Computed values

Task: estimate the DFT-LDA result for Zr-substituted perovskite CaTiO3 (7 Zr on Ti sites per 8 formula units) (one quasirandom cell at its zero-stress lattice parameters, P-1 space group, pseudocubic axes ordered a ≤ b ≤ c) (remark: not checked against measurements).
Answer: unit cell parameter a 3.925 Å, unit-cell dimension b 3.936 Å, unit cell parameter c 3.937 Å, cell volume divided by the number of formula units 60.79 Å³, mean interoctahedral B–X–B bond angle 144.9 ° and greatest deviation of any interaxial angle from 90° 2.1 °

Task: estimate the ωB97X-D3(BJ) result for the reactant complex of the gas-phase protolysis MoF5 + HI → MoF4I + HF (doublet).
Answer: r(Mo–F) of the scissile bond 1.82 Å, Mo-F Mayer bond order (bond broken by the reaction) 0.93, r(H–I) of the scissile bond 1.61 Å, H-I Mayer bond order (bond broken by the reaction) 0.97, d(Mo–I) for the bond formed by the reaction 2.97 Å and Mayer bond order of the new Mo–I bond made by the reaction 0.47

Task: estimate the RPBE-D3//r2SCAN+rVV10 result for SiH2(NEt2)2 adsorbed on Si(111), with one H on each top Si atom (non-dissociative adsorption, θ = 0.65 nm⁻²) (remark: not checked against measurements).
Answer: adsorption energy (negative if bound) -0.54 eV

Task: estimate the r2SCAN+rVV10 result for the etch step *IrCl2 + *Cl → IrCl3(g) (the Ir is an adatom, and takes Cl from the terrace) on Cl-covered Ir(111) (5.9 Cl atoms per nm² on the terrace) (A = 1.02 nm² per surface cell) (remark: not checked against measurements; the open-shell product is less sure).
Answer: ΔEr for forming the separated products 4.29 eV, desorption energy of the product molecule 4.51 eV and energy to desorb the gaseous product from its lowest-energy adsorbed form found 4.61 eV